First-principles data

We ran PBEsol on HSE06 geometries on Y on Al's site next to a vacancy of N in wurtzite AlN (space group P63mc) (charge -2, spin 1/2, about Cs symmetry, nucleus: N with 4 Al at 1.86 to 1.99 Å, 3.53 Å from the atom with the most spin, mean of 2 alike) and found that its isotropic hyperfine parameter A_iso of ¹⁴N is 31.3 MHz, its dipolar hyperfine coupling T of ¹⁴N (A∥ = A_iso + 2T) is 2.38 MHz and its local spin population from Voronoi analysis is 0.064 electrons.